Ga3AlAs4 [Cm], +3% uniaxial strain along [001] / DFT-PBEsol / hole mass (harmonic mean over directions) 0.212 m_e / energy relative to the unstrained cell 5.689 meV/atom / uniaxial stress, positive in tension 2.708 GPa